Q: What does DFT (LDA) give for the Pt_Ta defect in 2H-tantalum diselenide (1 out of 8) (remark: doubtful: the cells may differ in a second way, such as a distortion that only some of them made, so their differences needn't come from the stated change)?
A: The average DOS within approximately ±0.4 eV of the Fermi level is 0.449 states/eV per atom.

Task: estimate the r²SCAN+rVV10 result for a neutral V-on-Ni antisite (next to 8 Ni, 2 Si and 2 V) in VNi6Si (P4/mmm) (32-atom cell).
Answer: average DOS within approximately ±0.4 eV of the Fermi level 0.786 states/eV per atom

Task: estimate the r²SCAN+rVV10 result for a (001) slab of In5ZnRh2 (P4_2/m, tetragonal) (10.7 Å thick).
Answer: WF 4.42 eV

Task: estimate the r²SCAN+D3(BJ)-ATM result for a (001) slab of Ti6C2O (P4_2/mnm, tetragonal) (9.2 Å thick).
Answer: surface formation energy 3.54 J m⁻²

Q: What does PET-MAD-S 1.6 (machine-learned potential) give for a (100) slab of BiTi2 (I4/mmm, tetragonal) (6.1 Å thick)?
A: The surface formation energy is 1.37 J m⁻².

Q: What does DFT-PBEsol give for a (110) slab of Al4ZnNi (I4_1/amd, tetragonal) (6.1 Å thick)?
A: The average DOS within approximately ±0.2 eV of the Fermi level is 0.457 states/eV per atom.

Q: What does DFT-r2SCAN give for Zr2WPdSi4 (Pm)?
A: The a-axis length is 5.401 Å, the b is 3.689 Å, the lattice parameter c is 6.456 Å, the ρ_calc is 7.618 g/cm³, the ⟨dNN⟩ is 2.552 Å and the mean bond length at the W site for 7-fold coordination is 2.603 Å.

Task: estimate the rMS-RPBEl result for the Hg_Al defect (site 2 of 2) in D022 niobium trialuminide (I4/mmm, tetragonal) (1 out of 27).
Answer: average DOS within approximately ±0.4 eV of the Fermi level 0.220 states/eV per atom

Task: estimate the LAK result for a (11-20) slab of HgCdSSe (P3m1, trigonal) (8.5 Å thick).
Answer: VBM depth below vacuum 6.03 eV

Task: estimate the DFT-PBEsol result for Ni2Pd3AuZn6 (I4mm).
Answer: V/N 13.2 Å3/atom

Q: What does DFT-PBEsol give for Zr2CoSi (Pmc21)?
A: The formation energy is -0.70 eV/atom.

Task: estimate the DFT-r2SCAN result for the Cd_In defect in CrInBaF6 (P3m1, trigonal) (1 out of 6).
Answer: cell spin magnetic moment 19 μ_B and largest on-site spin moment 2.545 μ_B

Q: What does SCAN+rVV10 give for Fe2VS4 (Pm, monoclinic) (remark: doubtful: it includes the strain energy of another functional's geometry)?
A: The energy of mixing ΔE_mix (reference states: V3S4 and Fe3S4, both in space group P63/m) is 29.19 meV atom⁻¹.

Q: What does DFT-HSE06 give for Sn2In (I4/mmm, tetragonal)?
A: The calculated bandgap is 0.00 eV.

Q: What does N12-SX give for a (100) slab of ZnLaPO (P4/nmm, tetragonal) (12.0 Å thick)?
A: The VBM depth below vacuum is 4.05 eV.

Q: What does DFT-PBEsol give for the B_O defect in CaC2-type barium peroxide (1 out of 16) (remark: doubtful: the moment doesn't fit the electron count, so bands are partly filled on this k-mesh)?
A: The cell spin magnetic moment is 0.778 μ_B and the largest on-site spin moment is 0.059 μ_B.